Within RPBE//rev-vdW-DF2, transfer of a N(CH3)2 ligand from adsorbed Mo((CH3)3CN)2(N(CH3)2)2 to the Mo(321) surface, giving Mo((CH3)3CN)2(N(CH3)2)* + N(CH3)2*, with 7.8 O atoms per nm² already adsorbed (in-plane cell area 1.67 nm²) (remark: the layer rearranges into a higher form than its reference, and a lower one may exist; it may split as it lands; the reactant is unbound in this method, so this means little) is found to have an activation energy from the adsorbed reactant of 0.54 eV.